r2SCAN meta-GGA run on Fe4BAs2 (I4/mcm) finished: ρ = 7.46 g/cm3, signed distance to the hull of all other phases (positive above) = 71 meV/atom, atomization energy per atom = 4.46 eV atom⁻¹, total density of states (TDOS) at E_F = 0.51 per eV per atom
r2SCAN+U run on Ca16SmCu31O64 (calcium samarium copper oxide) (P-1) finished: ρ = 5.06 g/cm3
r2SCAN meta-GGA run on InGa6Al5O18 (indium gallium aluminum oxide) (P3) finished: ρ = 5.63 g/cm3, signed distance to the hull of all other phases (positive above) = 44 meV/atom, atomization energy per atom = 5.48 eV atom⁻¹
r2SCAN meta-GGA run on Hf2Zr5TlC6Bi (P3m1) finished: ρ = 9.01 g/cm3, signed distance to the hull of all other phases (positive above) = 47 meV/atom, atomization energy per atom = 6.95 eV atom⁻¹, total density of states (TDOS) at E_F = 0.27 per eV per atom
r2SCAN+U run on Ni5O8 (P3121) finished: ρ = 5.68 g/cm3, signed distance to the hull of all other phases (positive above) = 95 meV/atom
r2SCAN meta-GGA run on GaAl2N3 (gallium aluminum nitride) (P3m1) finished: ρ = 4.27 g/cm3, signed distance to the hull of all other phases (positive above) = 6 meV/atom, atomization energy per atom = 5.36 eV atom⁻¹
r2SCAN meta-GGA run on Ti-Al compound Ti7Al13 (Pmmm) finished: ρ = 3.61 g/cm3, signed distance to the hull of all other phases (positive above) = 13 meV/atom, atomization energy per atom = 4.43 eV atom⁻¹, total density of states (TDOS) at E_F = 0.37 per eV per atom
r2SCAN meta-GGA run on lithium orthoniobate (I-42m) finished: ρ = 3.26 g/cm3, signed distance to the hull of all other phases (positive above) = 47 meV/atom, atomization energy per atom = 5.40 eV atom⁻¹
r2SCAN meta-GGA run on Y-Ni compound YNi3 (P3m1) finished: ρ = 7.79 g/cm3, signed distance to the hull of all other phases (positive above) = 35 meV/atom, atomization energy per atom = 4.83 eV atom⁻¹, total density of states (TDOS) at E_F = 0.79 per eV per atom
r2SCAN+U run on Bi4Fe8O19 (P2/m) finished: ρ = 6.63 g/cm3, signed distance to the hull of all other phases (positive above) = 35 meV/atom
r2SCAN+rVV10 run on Sr2C3 (strontium carbide) (C2/m) finished: ρ = 4.11 g/cm3, atomization energy per atom = 5.60 eV atom⁻¹
r2SCAN meta-GGA run on Sc3Hf2N (scandium hafnium nitride) (R-3m) finished: ρ = 7.19 g/cm3, signed distance to the hull of all other phases (positive above) = 23 meV/atom, atomization energy per atom = 5.65 eV atom⁻¹, total density of states (TDOS) at E_F = 0.47 per eV per atom
r2SCAN meta-GGA run on BaCe(O2)3 (Pm-3) finished: ρ = 6.06 g/cm3, signed distance to the hull of all other phases (positive above) = 26 meV/atom, atomization energy per atom = 5.04 eV atom⁻¹
r2SCAN meta-GGA run on Sc-Ru-Ga compound ScRu2Ga (Fm-3m) finished: ρ = 8.89 g/cm3, signed distance to the hull of all other phases (positive above) = 55 meV/atom, atomization energy per atom = 5.32 eV atom⁻¹, total density of states (TDOS) at E_F = 1.13 per eV per atom
r2SCAN+rVV10 run on NaSbSe2 (R-3m) finished: ρ = 4.96 g/cm3, signed distance to the hull of all other phases (positive above) = 23 meV/atom, atomization energy per atom = 3.06 eV atom⁻¹; vs lab value: NaSbSe2 (β, NaCl type, high-temperature modification, Fm-3m): density 4.73 g/cm³ (X-ray density)
r2SCAN+rVV10 run on Co-Ir-Ga compound CoIrGa2 (Fm-3m), non-spin-polarized finished: ρ = 12.75 g/cm3, atomization energy per atom = 4.97 eV atom⁻¹, total density of states (TDOS) at E_F = 0.532 per eV per atom
r2SCAN+rVV10 run on Na21Sr2O(CN2)11(NH2) (Cm) finished: ρ = 2.42 g/cm3, signed distance to the hull of all other phases (positive above) = 35 meV/atom, atomization energy per atom = 4.51 eV atom⁻¹
r2SCAN meta-GGA run on Cs-Au compound Cs2Au (P42/mnm) finished: ρ = 3.90 g/cm3, atomization energy per atom = 1.81 eV atom⁻¹
r2SCAN meta-GGA run on Zr4N2H (C2/m) finished: ρ = 6.68 g/cm3, signed distance to the hull of all other phases (positive above) = 44 meV/atom, atomization energy per atom = 6.24 eV atom⁻¹, total density of states (TDOS) at E_F = 0.39 per eV per atom
r2SCAN meta-GGA run on Co5Si (cobalt silicide) (P4/mmm) finished: ρ = 8.34 g/cm3, signed distance to the hull of all other phases (positive above) = 77 meV/atom, atomization energy per atom = 4.80 eV atom⁻¹, total density of states (TDOS) at E_F = 0.67 per eV per atom
r2SCAN meta-GGA run on PrNi4B (praseodymium nickel boride) (P6/mmm) finished: ρ = 8.38 g/cm3, signed distance to the hull of all other phases (positive above) = -8 meV/atom, total density of states (TDOS) at E_F = 0.38 per eV per atom
r2SCAN meta-GGA run on AlVW2O10 (aluminum vanadium tungsten oxide) (P-4) finished: ρ = 5.59 g/cm3, signed distance to the hull of all other phases (positive above) = 40 meV/atom, atomization energy per atom = 6.26 eV atom⁻¹
r2SCAN meta-GGA run on YThO3I (P4/nmm) finished: ρ = 6.98 g/cm3, signed distance to the hull of all other phases (positive above) = 9 meV/atom, atomization energy per atom = 6.90 eV atom⁻¹
r2SCAN meta-GGA run on Sc6SeS5 (C2/m) finished: ρ = 3.88 g/cm3, signed distance to the hull of all other phases (positive above) = 31 meV/atom, atomization energy per atom = 5.51 eV atom⁻¹, total density of states (TDOS) at E_F = 0.47 per eV per atom
r2SCAN meta-GGA run on TiWO5 (titanium tungsten oxide) (C2/m) finished: ρ = 5.69 g/cm3, signed distance to the hull of all other phases (positive above) = 64 meV/atom, atomization energy per atom = 6.52 eV atom⁻¹
r2SCAN meta-GGA run on Zr4CN3 (Pm-3m) finished: ρ = 7.07 g/cm3, signed distance to the hull of all other phases (positive above) = 5 meV/atom, atomization energy per atom = 7.33 eV atom⁻¹, total density of states (TDOS) at E_F = 0.29 per eV per atom
r2SCAN meta-GGA run on Y3ScTi4O14 (yttrium scandium titanium oxide) (C2/c) finished: ρ = 4.80 g/cm3, atomization energy per atom = 7.01 eV atom⁻¹
r2SCAN+rVV10 run on Os3Sb2S4 (P21/c) finished: ρ = 9.71 g/cm3, signed distance to the hull of all other phases (positive above) = 207 meV/atom, atomization energy per atom = 5.05 eV atom⁻¹
r2SCAN meta-GGA run on La3Bi5O12 (C2/m) finished: ρ = 7.62 g/cm3, signed distance to the hull of all other phases (positive above) = 50 meV/atom, atomization energy per atom = 5.07 eV atom⁻¹
r2SCAN meta-GGA run on YCuZn2O4 (yttrium copper zinc oxide) (P-3m1) finished: ρ = 5.38 g/cm3, atomization energy per atom = 4.87 eV atom⁻¹
r2SCAN+rVV10 run on Cu3TaTe2Se2 (F-43m) finished: ρ = 6.76 g/cm3, signed distance to the hull of all other phases (positive above) = 6 meV/atom, atomization energy per atom = 4.32 eV atom⁻¹
r2SCAN+U run on PdTi11O24 (palladium titanium oxide) (Pmmm) finished: ρ = 4.48 g/cm3, signed distance to the hull of all other phases (positive above) = 13 meV/atom